Task: estimate the GFN1-xTB (tight binding) result for GeSi3 (P2/m, No. 10) (-0.8% isotropic strain within the (100) plane).
Answer: mean atomic volume 22.3 Å^3/atom

Q: What does DFT-r2SCAN give for a sheet of GeBi2Te4 (+3% biaxial strain in its plane) (remark: doubtful)?
A: The VBM depth below vacuum is 4.91 eV.